DFT results

## Ag2Al5 (#12)
PET-OMat-S (machine-learned potential) results
ΔHf: -0.03 eV per atom

## MoFeIr2 (#123)
RPA@PBEsol results
remark: doubtful: it includes the strain energy of another functional's geometry
ΔHf: -0.17 eV per atom

## Ba2InTe4 (#11)
r2SCAN results
ΔHf: -1.36 eV per atom

## Sr3Zn2Sn2 (#71)
BEEF-vdW results
ΔHf: -0.51 eV per atom

## Zr3TiNb2Ge4 (#38)
PBEsol results
ΔHf: -0.79 eV per atom

## BaNbSb2 (#166)
optB88-vdW results
remark: doubtful: it includes the strain energy of another functional's geometry
ΔHf: -0.39 eV per atom

## Na9PTe3 (#221)
PBEsol results
ΔHf: -0.71 eV per atom

## Co3Pd5 (P4/mmm)
MACE-MPA-0 (machine-learned potential) results
ΔHf: 0.02 eV per atom

## Ca4ZnTe4S (#71)
PET-MAD-S 1.6 (machine-learned potential) results
ΔHf: -1.64 eV per atom

## Au7Pd2In2 (#12)
PBEsol results
ΔHf: -0.05 eV per atom

## rock-salt InSe
SevenNet-l3i5 (machine-learned potential) results
ΔHf: -0.43 eV per atom
experimental value: InSe (phase not stated): formation enthalpy = -118 kJ/mol, or -0.6115 eV/atom (298.15 K)

## Sr3Nb2TiO9 (P-3m1)
HSE06 results
ΔHf: -3.02 eV per atom

## LaNi2In (#38)
PBEsol results
ΔHf: -0.35 eV per atom

## Hf3ZrIn2C2 (#164)
PBEsol results
ΔHf: -0.79 eV per atom

## CrNbO3 (#148)
PBEsol results
ΔHf: -2.18 eV per atom

## Ga4GeSb2Se (#121)
LDA results
ΔHf: -0.18 eV per atom